IrBiS in P213 was studied in PBEsol, where its V/N equals 19.2 A^3/atom. Within PBEsol+D3(BJ), BAl4P4As in I-4 is found to have a V/N of 18.4 A^3/atom. BiCaSe2Br in C2/m, #12 (biaxially strained by -0.75% in the (001) plane) was studied in MACE-MPA-0+D3(BJ) (machine-learned potential), where its V/N equals 29.0 A^3/atom. CuPN2 in I-42d was studied in HSE06, where its V/N equals 9.6 A^3/atom. Within SevenNet-0 (machine-learned potential), Nb2CuCS2 in P3m1 is found to have a V/N of 14.9 A^3/atom. CoTiSi in Pnma, #62 (uniaxial strain ∥ [100]: +2%) was studied in CHGNet 0.3.0 (machine-learned potential), where its V/N equals 13.2 A^3/atom. InAlTe2 in R3m was studied in PBEsol, where its V/N equals 27.3 A^3/atom. Within BEEF-vdW, Zn2BaCs2Se4 in C2/m, #12 is found to have a V/N of 35.0 A^3/atom. HfMoCN in R3m was studied in AM05, where its V/N equals 10.8 A^3/atom. Within GFN1-xTB (tight binding), Ga3In2P4As in Cm, #8 (uniaxial strain ∥ [100]: +2%) is found to have a V/N of 24.0 A^3/atom. Ni4VHf in Pmmn, #59 was studied in PBEsol, where its V/N equals 12.4 A^3/atom. C4H6N6S3 in C2/c, #15 was studied in rVV10, where its V/N equals 11.7 A^3/atom. Within r2SCAN, TiHf5C2N4 in C2/m, #12 (biaxially strained by +1.5% in the (001) plane) is found to have a V/N of 11.8 A^3/atom. InAl3La4 in C2/m, #12 was studied in PET-OMAD-S (machine-learned potential), where its V/N equals 26.1 A^3/atom. Sn2LaCsO6 in P4/mmm, #123 was studied in PBEsol, where its V/N equals 13.9 A^3/atom. Within HSE06, ZnMnSi in P4/nmm (remark: not the ground state; doubtful: the cell isn't fully relaxed) is found to have a V/N of 15.7 A^3/atom.